Calculated properties

zircon (ZrSiO4), H_i-F_O pair, charge +1, spin 1/2, about C1 symmetry, nucleus: Si with 4 O at 1.60 to 1.73 Å, 3.11 Å from the atom with the most spin / hybrid DFT (HSE06) (remark: this charge is never the stable one; the isotropic part lacks core polarization) / isotropic part of the ²⁹Si hyperfine tensor: -1.52 MHz / ²⁹Si anisotropic HFCC A_aniso (A∥ = A_iso + 2A_aniso): -0.34 MHz